K$_{7}$Ba$_{5}$Cu$_{7}$O$_{12}$ (Amm2)
functional: r2SCAN+U
net magnetization: 0.00 μB per atom